First-principles data

ωB97M-V/C-PCM//B3LYP-D4 predicts that the aqueous cleavage of the Si-Si bond of SiF2-Si on an edge of a ten-atom cage cut from silicon and capped with H, as on a (100) face (a cluster model of silicon) by HF2⁻ with NH4⁺ (3 further explicit waters, etchant at 1 mol/L, its parts already together, associative path) (remark: this method missed its lab check; no saddle was found, so a constrained structure stands in for it) has a free energy of the second transition state (Si–Si bond breaking) with respect to the isolated reactants at 25 °C of 52.7 kJ mol⁻¹.

HSE06 ΔSCF on r²SCAN geometries gives a Zn atom (with a share of the trapped electrons; neighbours O at 1.87, 2.13 and 2.18 Å; nearest metal Ga at 2.48 Å; 1.41 Å from the defect) at an O vacancy (charge 0; the missing O was bonded to 1 Ga and 2 Zn; nearest metals Zn at 1.4 Å, Ga at 1.7 Å, Zn at 1.9 Å, Ga at 3.1 Å and Ga at 3.4 Å) in amorphous Ga-Zn oxide (Ga:Zn = 1:1) (remark: not checked against measurements; a learned potential made the glass) a Zn 2p core-level binding energy shift relative to the Zn average in the defect-free film of 0.25 eV.